Simulation summary

K₂SrSnTe₄ (space group No. 121), +1.5% [100] uniaxial strain, lateral dimensions fixed by EV93 => theoretical band gap 1.37 eV
NaLaSSe (space group No. 160) by PBEsol+D3(BJ) => theoretical band gap 2.05 eV
Sc₂SnSi₃O₁₁ (space group No. 1) by r2SCAN+D3(BJ) => theoretical band gap 4.05 eV
ZrVI₆ (space group No. 162), under 4 GPa by HSE06+D3(BJ) (remark: not the ground state) => theoretical band gap 1.10 eV